bare (0001) face of ruthenium, reaction Hf(MeCp)2Me2 → C14H19Hf* + H* (by C-H scission; Hf(MeCp)2Me2 = dimethylbis(methylcyclopentadienyl)hafnium), 1.57 nm² cell by RPBE//r²SCAN+rVV10 (remark: r2SCAN+rVV10 missed its lab check on barriers; a higher saddle may lie on the way; a lower path may exist) → apparent activation energy relative to the separated reactants 1.54 eV
bare (110) face of tungsten, reaction [Cl]* + Hf(NMe2)4 → NMe2* + [Cl]Hf(NMe2)3 (Hf(NMe2)4 = tetrakis(dimethylamido)hafnium) at a full inhibitor layer of dichlorodimethylsilane (bound by SiMe2Cl2 → SiC2H6* + 2 Cl*; 2.0 per nm²), 1.48 nm² cell by rev-vdW-DF2//r²SCAN+rVV10 (remark: not checked against measurements; from a constrained structure, not a true saddle) → apparent activation energy relative to the separated reactants 0.29 eV, activation barrier from the adsorbed state 0.93 eV
non-crystalline HfO2 with 6.7 surface OH groups per square nanometer, reaction O-H* + HfCl4 → O-HfCl3* + HCl at a full inhibitor layer of imidazole (bound by imidazole + OH* → C3H3N2* + H2O; 3.3 per nm²), 1.19 nm² cell by r²SCAN+rVV10 (remark: not checked against measurements; an unconfirmed saddle; one patch of a glass that a learned potential made) → apparent activation energy relative to the separated reactants -1.02 eV, activation barrier from the adsorbed state 1.12 eV, TS energy on the inhibited surface relative to that on the uninhibited surface, each at its best site 0.63 eV
bare (111) face of copper, reaction Ru(EtCp)2 → C14H17Ru* + H* (by C-H scission; Ru(EtCp)2 = bis(ethylcyclopentadienyl)ruthenium) at a full inhibitor layer of 1,2-ethanedithiol (bound by ethanedithiol → C2H5S2* + ½ H2; 6.1 per nm²), 1.48 nm² cell by rev-vdW-DF2//r²SCAN+rVV10 (remark: not checked against measurements; a surface atom is drawn up, over an unknown barrier; from a constrained structure, not a true saddle) → apparent activation energy relative to the separated reactants 2.20 eV, activation barrier from the adsorbed state 2.84 eV, TS energy on the inhibited surface relative to that on the uninhibited surface, each at its best site 1.86 eV